Simulation summary

Crystal & Space group & Method & Remark & Calculated band gap [eV] \\
\hline
Ba2N2F & C2/c & r2SCAN & - & 0.00 \\
tetragonal NaTbO2 & No. 141 & r2SCAN & 4f levels left out & 4.73 \\
rhombohedral NaZr2AsTe2 & No. 166 & r2SCAN+rVV10 & - & 0.00 \\
BiS & P-3m1 & r2SCAN+rVV10 & - & 0.00 \\
cubic sodium hexafluorophosphate & No. 225 & r2SCAN & - & 8.40 \\
Ho2CdS4 & Fd-3m & r2SCAN+rVV10 & 4f levels left out & 1.50 \\
orthorhombic Eu2ZnP2 & No. 36 & r2SCAN & - & 0.00 \\
Sc6IrO12 & R-3 & r2SCAN & - & 0.95 \\